## hcp Y [P63/mmc], at 2 GPa
PW91 results
density of states within about 0.2 eV of the Fermi level: 1.911 states/eV per atom
mean Fermi velocity: 2.595 10⁵ m/s

## Al4Ag [I4/m, No. 87], at the lattice parameters of CuAl4
LDA results
density of states within about 0.2 eV of the Fermi level: 0.324 states/eV per atom

## TiKS2 [P-3m1, No. 164]
RPBE results
density of states within about 0.2 eV of the Fermi level: 0.811 states/eV per atom
mean Fermi velocity: 2.328 10⁵ m/s

## rock-salt yttrium antimonide [Fm-3m, No. 225]
RPBE results
density of states within about 0.2 eV of the Fermi level: 0.140 states/eV per atom

## CuAl5 [P2/m], on the lattice of AgAl5
PBE results
density of states within about 0.2 eV of the Fermi level: 0.385 states/eV per atom

## Ta [Im-3m]
PBEsol results
density of states within about 0.2 eV of the Fermi level: 1.301 states/eV per atom
mean Fermi velocity: 6.159 10⁵ m/s
shear modulus (Hill average): 71.38 GPa
Young's modulus (Hill average): 192.3 GPa
elastic constant C11: 291.0 GPa
elastic constant C12: 169.3 GPa
measured: shear modulus 69 GPa (bcc (A2)), Young's modulus 190 GPa (bcc, 293 K), C11 267 GPa (single crystal, 300 K), C12 161 GPa (single crystal, 300 K)

## TlLiGe [F-43m, No. 216]
LDA results
density of states within about 0.2 eV of the Fermi level: 0.114 states/eV per atom

## rock-salt lanthanum monosulfide [Fm-3m, No. 225], biaxially strained by +3% in the (001) plane, cell otherwise fixed
PBEsol results
density of states within about 0.2 eV of the Fermi level: 0.607 states/eV per atom
mean Fermi velocity: 6.556 10⁵ m/s
Drude plasma energy (mean over directions): 5.551 eV
Drude plasma energy (in the basal plane): 5.448 eV
Drude plasma energy (along c): 5.752 eV
resistivity times mean free path, ρλ (mean over directions): 11.57 10⁻¹⁶ Ω m²